DFT results

Ag3Rh3Ir6Al4 in Cm, 6 GPa | PET-OMAD-S (machine-learned potential) | V/N 14.0 Å³ per atom